formula	space group	system	functional	remark	result
Ti3MoAl8	Imm2	neutral V_Al defect (site 6 of 8), supercell of 24 atoms	DFT (PBEsol)	-	density of states within about 0.4 eV of the Fermi level 0.588 states/eV per atom
SnPt2Se6	P-3m1	neutral Sn_Pt defect, supercell of 36 atoms	DFT (LDA)	doubtful: the average over energy may be far from the value at the Fermi level itself, and can even change the other way	density of states within about 0.4 eV of the Fermi level 0.169 states/eV per atom
HfZr2N3	P-3m1	F substituting for N (next to 6 Zr), 8.33% F	DFT (PBE)	doubtful: the average over energy may be far from the value at the Fermi level itself, and can even change the other way	density of states within about 0.4 eV of the Fermi level 0.338 states/eV per atom
Ba2ZrTaO6	Fm-3m	-	DFT (LDA)	-	density of states within about 0.4 eV of the Fermi level 0.180 states/eV per atom; shear modulus (Hill average) 103.0 GPa; Young's modulus (Hill average) 262.0 GPa; highest zone-centre vibration of the computed cell 793.0 cm⁻¹; energy of mixing from BaZrO3 and BaTaO3 in the Pm-3m structure -10.59 meV/atom; Poisson's ratio (Hill average) 0.272
Ti3IrSi4	Pm	Ga_Si defect (site 1 of 4), 25% Ga-doped	TPSS	doubtful: the average over energy may be far from the value at the Fermi level itself, and can even change the other way	density of states within about 0.4 eV of the Fermi level 0.516 states/eV per atom
NbMoCN	P3m1	O substituting for C, 11.1% O	WC	-	density of states within about 0.4 eV of the Fermi level 0.366 states/eV per atom
GeGaSbTe4	-	Sn substituting for Ge in a sheet, 1 in 4	DFT (PBEsol)	-	density of states within about 0.4 eV of the Fermi level 0.413 states/eV per atom
TaWTe4	P-6m2	Sb_Te defect (next to 3 W), 1/16 substitution	rev-vdW-DF2	doubtful: the average over energy may be far from the value at the Fermi level itself, and can even change the other way	density of states within about 0.4 eV of the Fermi level 0.518 states/eV per atom